Computed values

CGe9Si2 (P3m1), neutral Ge vacancy (site 7 of 9), 48-atom simulation cell by PBEsol -> DOS within ~0.4 eV of EF 0.140 states/eV per atom